{"formula": "Li2SnWTe6", "sg": "R3", "xc": "rSCAN", "remark": "doubtful: it includes the strain energy of another functional's geometry", "formation energy [eV/atom]": -0.3}
{"formula": "F₆VZr", "sg": "Fm3̄m", "xc": "DFT (r2SCAN)", "formation energy [eV/atom]": -3.7}
{"formula": "InTe", "sg": "P63/mmc", "xc": "SevenNet-0+D3(BJ) (machine-learned potential)", "formation energy [eV/atom]": -0.3, "lab value": "InTe (I4/mcm): formation enthalpy = -17.2 kcal/mol, or -0.373 eV/atom (298 K)"}
{"formula": "C2GeSi", "sg": "R3m", "xc": "DFT-PBEsol", "formation energy [eV/atom]": 0.1}
{"formula": "SbScSe₂Te", "sg": "R3m", "xc": "DFT (LDA)", "formation energy [eV/atom]": -0.8}
{"formula": "MnO₁₃Rb₂V₄", "sg": "I4mm", "xc": "PBE+U", "formation energy [eV/atom]": -2.2}
{"formula": "LiTe₂V", "sg": "R3̄m", "xc": "DFT-PBEsol", "formation energy [eV/atom]": -0.5}
{"formula": "Al₂As₅In₃", "sg": "R3m", "xc": "DFT-PBE", "formation energy [eV/atom]": -0.3}